Calculated properties

At the r²SCAN+rVV10 level, the band of the O-H stretch of weakly hydrogen-bonded OH bonded to Si (one mode per cell) at the reacting site after the step O-H* + HfCp(NMe2)3 → O-Hf(C5H5)(NMe2)2* + HNMe2 on hydroxylated (101) face of α-cristobalite SiO2 with 4.9 OH nm⁻² present as single silanols (cell area 1.6 nm²) (remark: such values missed their lab check in r2SCAN+rVV10; the product may have lower forms) shows an ω_harm of 3718 1/cm and a vibrational wavenumber in the harmonic approximation with hydrogen exchanged for deuterium of 2708 1/cm.
At the HSE06 on r²SCAN geometries level, an O vacancy holding one H (charge 0; as H on metal; the missing O was bonded to 3 Ga; nearest metals Ga at 1.7 Å, Ga at 1.9 Å, Ga at 2.5 Å, Ga at 3.3 Å and Ga at 3.3 Å) in amorphous Ga2O3 (remark: not checked against measurements; a learned potential made the glass; this form is never the stable one in HSE06) shows an rms EPR linewidth ΔB_rms (whole pattern, In, Ga and H hyperfine structure) of 161.4 mT, an rms width of the whole ESR spectrum from In, Ga and H hyperfine coupling with the dominant nucleus omitted of 14.3 mT and an effective fraction of the ~180-atom cell over which the spin is delocalised (participation ratio) of 0.018.